Computed values

1. amorphous In-Ga oxide (In:Ga = 3:1), In atom (bonded to 5 O; 2.40 Å from the defect) at an O vacancy with one H 3.2 Å away (charge -1; as H on metal; the missing O was bonded to 4 In; the metals nearest to the vacant site are In at 1.8 Å, In at 1.8 Å, In at 2.4 Å, In at 3.8 Å and In at 3.8 Å): r2SCAN meta-GGA (remark: such values missed their lab check, which had only other elements; a learned potential made the glass; metals trap two of the electrons, and in HSE06 such forms are almost never as stable as charge +1; the sign means little, as η is near 1) ¹¹⁵In NMR quadrupolar coupling parameter C_Q 235 MHz, asymmetry η_Q of the quadrupole coupling tensor 0.93
2. amorphous indium-zinc oxide (2:1 In:Zn), In atom (bonded to 6 O at 2.12 to 2.53 Å), defect-free, quenched sample 6: HSE06 on r2SCAN geometries (remark: such values missed their lab check, which had only other elements; a learned potential made the glass) ¹¹⁵In NMR quadrupolar coupling parameter C_Q 212 MHz